{"compound": "pristine (-111) facet of m-HfO₂", "system": "Ge atom (in Cl3Ge; bonded to 3 Cl, and to O of the surface) of reacted GeCl4 (split into Cl3Ge (on Hf and O) and Cl (on Hf)), coverage = 0.76/nm2", "method": "PBEsol ΔSCF on r²SCAN+rVV10 geometries", "remark": "not checked against measurements; a 3p hole stands in for the 3d one; other products may be lower; less sure, as electrons probably drifted into a level that the hole pulls down", "Ge 3d5/2 binding energy shift relative to Ge bonded to 4 Cl in gas-phase GeCl₄ [eV]": -1.20}